1. (010) ScZr5N6 surface in C2/m, 14.5 Å film: v2-sregTM (remark: doubtful) electronic density of states near the Fermi level (within about 0.2 eV) 0.366 states/eV per atom
2. Pt5Cu3 in P1, neutral Pt vacancy (site 4 of 5), 24-atom cell, Cu-rich: mBEEF (remark: doubtful: it includes the strain energy of another functional's geometry) defect formation energy 1.32 eV
3. MgCu2In in P63/mmc: DFT (PBEsol) electronic density of states near the Fermi level (within about 0.2 eV) 0.289 states/eV per atom, Voigt–Reuss–Hill shear modulus 40.88 GPa, Young's modulus E in the Hill approximation 106.5 GPa, elastic stiffness c11 157.7 GPa, elastic stiffness c12 84.67 GPa, elastic stiffness c13 40.64 GPa
4. (110) InAu2Sb surface in P4/mmm, 8.4 Å film: HISS (remark: doubtful: it includes the strain energy of another functional's geometry) surface energy γ 0.36 J/m^2